When the (001) surface of rock-salt SnSb (Fm-3m) (15.2 Å film) is calculated with PW91, the WF is 4.2 eV. When a neutral Al vacancy (site 2 of 2) in dhcp Al (P63/mmc) (36-atom cell, from the pure elements) is calculated with LDA (remark: doubtful), the defect formation enthalpy ΔH_f is 0.8 eV.